Formula	Symmetry	Case	Theory	Remark	Result
CaPd2In	P63/mmc	-	r2SCAN meta-GGA	-	total magnetic moment per atom 0.00 μ_B/atom
Hg₂CdTe₂Se	#36	bromine at an interstitial site	a hydrogen-like model (on r²SCAN+rVV10's band mass)	a hydrogen-like estimate	donor energy level below the bottom of the conduction band 0.00 eV; deepest defect transition level, from the nearer of the VBM and CBM 0.00 eV
Hf₆PtC₄	#63	-	r2SCAN meta-GGA	-	ΔEf -1.06 eV/atom
CaAg₁₁V₁₂F₇₂	#12	-	r2SCAN meta-GGA	-	ΔEf -2.63 eV/atom
Ba₂₄Te₁₅SO₇₂	#156	-	r2SCAN meta-GGA	-	total magnetic moment per atom 0.00 μ_B/atom
Tb₂Ir₂Sn(11-1) surface	#15	-	r2SCAN meta-GGA	-	γ_surf 1.25 J m-2
BiPtS(201) surface	#198	-	r2SCAN meta-GGA	-	electron work function 4.66 eV
Sc₂IrO₆	#136	-	r2SCAN meta-GGA	-	crystal density 5.98 g/cc; energy relative to competing phases 46 meV per atom; E_coh 5.98 eV/atom
hexagonal gadolinium chloride	-	-	r2SCAN meta-GGA	-	K0 39 GPa
Pr3InO	Pm-3m	(100) surface	r2SCAN meta-GGA	on the Pr2O side of (100), next to In and Pr	r2SCAN N₂* dissociation barrier 1.19 eV
Sr₇Cu₈TiO₁₆	#139	-	r²SCAN+U	-	K0 127 GPa
HfZnAl	#65	-	r2SCAN meta-GGA	-	spin polarization P of the electric current (P < 0 for minority spin) 0.00 %; minimum plasma energy ħω_p over all directions 3.29 eV; largest principal plasma frequency 5.01 eV; ρλ figure of merit 16.7 10⁻¹⁶ Ω m²; ρλ figure of merit along the optimum axis 11.0 10⁻¹⁶ Ω m²; highest ρλ among the transport axes 25.3 10⁻¹⁶ Ω m²